According to rev-vdW-DF2, solid Rh2(C14H18)(CO)4 (C14H18 has SMILES CC1=C(C)C2=C(C)C(C)=C(C)C2=C1C) (molecular crystal, space group P21/c, 4 formula units per primitive cell) has a mean Rh-C bond length of 2.201 angstrom, a mean bridged Rh-Rh distance of 2.930 Å, a minimum intermolecular O–H distance of 2.41 angstrom, a minimum intermolecular C–H distance of 2.73 angstrom, a minimum intermolecular O–C distance of 3.05 angstrom and a minimum intermolecular Rh–C distance of 4.02 angstrom.